{"formula": "ruthenium diffusion along the coincidence-site-lattice interface between iridium (111) and titanium-terminated TiN(111)", "case": "16:13 coincidence cell, rotation angle 13.9°, TiN strained by 0.8% and 0.8%", "xc": "r²SCAN", "remark": "this method missed its lab check; an idealized interface; metastable, as the host can rebuild around the defect", "energy of substitutional Ru paired with an Ir-site vacancy, relative to the lowest-energy Ru state there [eV]": 1.17}